Calculated properties

DFT-LDA predicts that CaClI [C2/m, monoclinic] (remark: doubtful) has a hole mass (harmonic mean over directions) of 0.992 m_e.
HSE06+D3(BJ) predicts that C8H14O4 [P1, triclinic] (-0.5% biaxial strain in the (010) plane) (remark: doubtful: the cell may not be fully relaxed) has a mean electron effective mass of 5.97 m_e.